rhodium monosilicide (RhSi) (space group Pnma), Ti diffusion by exchange with a vacancy, on Rh's site, paired with a vacancy of Rh, axes b < a < c by optB86b-vdW on r2SCAN geometries (remark: not checked against measurements) => solute–vacancy binding enthalpy at 0 K (positive when the pair is bound) 0.29 eV